Calculated properties

DFT-r2SCAN predicts that Ba3Fe2Sc2P2O5 (No. 139) has a magnetic moment of 0.00 μB per atom.
DFT-r2SCAN predicts that VWNi2 (No. 2) (remark: the magnetic order is undecided) has a magnetic moment of 0.01 μB per atom.